rock-salt MgO with 8 Be for Mg in 16 formula units, one quasi-random cell, stress-free, space group P1 by r²SCAN+rVV10 (remark: not checked against measurements; the rock-salt cell is probably only metastable; the rock-salt cell is far from its ideal form) => largest displacement of Mg from its ideal site 0.59 Å, largest displacement of O from its ideal site 1.33 Å